First-principles data

Task: estimate the r2SCAN with HSE06 band edges result for Bi on Si's site in ZrSiO4 (I41/amd) (in the growth that favours it most, with chemical potentials relative to the elements of -1.72 eV for Bi and -7.11 eV for Si) (remark: not converged with the cell's size; not checked against measurements).
Answer: charge-state +1 formation energy (EF at the VB maximum) 2.27 eV, charge-state 0 formation energy (EF at the VB maximum) 4.55 eV, charge-state -1 formation energy (EF at the VB maximum) 7.37 eV and formation energy with the Fermi level at midgap 4.14 eV

Q: What does r2SCAN+rVV10 with HSE06 band edges give for the point defect Ge_Sb in ordered AlSb₀.₇₅As₀.₂₅ (No. 215) (an ordered alloy, in the growth that favours it most, with chemical potentials relative to the elements of 0 eV for Ge and -0.48 eV for Sb) (remark: not checked against measurements)?
A: The charge-state 0 formation energy (EF at the VB maximum) is 0.89 eV, the charge-state -1 formation energy (EF at the VB maximum) is 1.00 eV and the formation energy with the Fermi level at midgap is 0.29 eV.

Task: estimate the r2SCAN+rVV10 with HSE06 band edges + a hydrogenic model with r2SCAN's band mass result for the point defect Bi_Pb in galena (lead sulfide) (in the growth that favours it most, with chemical potentials relative to the elements of 0 eV for Bi and -0.58 eV for Pb) (remark: not checked against measurements).
Answer: charge-state 0 formation energy (EF at the VB maximum) 0.42 eV

Q: What does r2SCAN with HSE06 band edges + a polaron self-interaction correction give for the point defect Na_In in ordered In₀.₂₅Al₀.₇₅As (No. 215) (an ordered alloy, in the growth that favours it most, with chemical potentials relative to the elements of -0.92 eV for Na and -0.66 eV for In) (remark: not converged with the cell's size; not checked against measurements)?
A: The charge-state -1 formation energy (EF at the VB maximum) is 3.16 eV.